Calculated properties

r2SCAN run on Mn4Fe3Se8 (P-3m1), (01-11) surface finished: surface energy = 0.46 J/m²
r2SCAN run on RaNaP (101) (Pnma, No. 62) finished: surface energy = 0.53 J/m²
r2SCAN run on Sn2In2MgSb2 (10-17) (R-3m, No. 166) finished: surface energy = 0.50 J/m²
r2SCAN run on Rh3La3Sb4 (110) (I-43d, No. 220) finished: surface energy = 0.78 J/m²
r2SCAN run on Co6NiPt (Fm-3m), (110) surface finished: surface energy = 2.41 J/m²
PBEsol run on NiFe (110) (Fd-3m, No. 227) finished: surface energy = 2.64 J/m²
r²SCAN+rVV10 run on GaNbMn2 (110) (Fm-3m, No. 225) finished: surface energy = 1.94 J/m²
r2SCAN run on Ti2SiC (20-21) (P6_3/mmc, No. 194) finished: surface energy = 2.12 J/m²
r2SCAN run on Ca2La3V3O13 (P63/m), (10-11) surface finished: surface energy = 0.84 J/m²
r²SCAN+rVV10 run on WMgNa4O6 (10-2) (C2/c, No. 15) finished: surface energy = 0.95 J/m²
r2SCAN run on Cd3InCr8AsSe3S12 (Pm), (010) surface finished: surface energy = 0.90 J/m²
r2SCAN run on ZnGaAsS (R3m), (11-20) surface finished: surface energy = 0.59 J/m²
r2SCAN run on Mn2PdSi (Fm-3m), (331) surface finished: surface energy = 1.34 J/m²
r²SCAN+rVV10 run on GeTe (Cmcm), (061) surface finished: surface energy = 0.27 J/m²
r2SCAN run on Ru3TaB (100) (Pm-3m, No. 221) finished: surface energy = 2.67 J/m²
r2SCAN run on Ga6HgGeAs8 (311) (F-43m, No. 216) finished: surface energy = 0.72 J/m²
r2SCAN run on Co2MnAs (010) (Cmcm, No. 63) finished: surface energy = 0.72 J/m²
r2SCAN run on SnNiSb2 (100) (Immm, No. 71), no spin finished: surface energy = 0.64 J/m²
PBEsol run on L10 PdNi (100) finished: surface energy = 2.20 J/m²
PBEsol run on Zr4V3CrAs4 (Pm), (210) surface finished: surface energy = 1.78 J/m²
r2SCAN run on La3Ni2O7 (Cmcm), (100) surface finished: surface energy = 0.99 J/m²
r2SCAN run on Nb2O3 (10-11) (R-3c, No. 167) finished: surface energy = 0.78 J/m²
r2SCAN run on Ti2CoNi (Pm-3m), (110) surface finished: surface energy = 1.97 J/m²
r2SCAN run on Pd3Se (Cmcm), (001) surface finished: surface energy = 0.80 J/m²
r2SCAN run on Ti2MnC2H (111) (P4/nmm, No. 129) finished: surface energy = 1.61 J/m²
r2SCAN run on NiCo3U4 (112) (P-4m2, No. 115) finished: surface energy = 1.99 J/m²
r2SCAN run on CaMgCu4 (F-43m), (100) surface finished: surface energy = 1.16 J/m²
r2SCAN run on Mn3TiZrSi (11-22) (P6_3mc, No. 186) finished: surface energy = 2.04 J/m²
r2SCAN run on Mn2MgN2 (11-2) (C2/m, No. 12) finished: surface energy = 1.24 J/m²
r2SCAN run on γ-Li3PO4 (210) finished: surface energy = 0.57 J/m²
r²SCAN+rVV10 run on PdS2O7 (101) (I4/m, No. 87) finished: surface energy = 0.37 J/m²
r²SCAN+rVV10 run on CoBr2 (Pnma), (101) surface finished: surface energy = 0.26 J/m²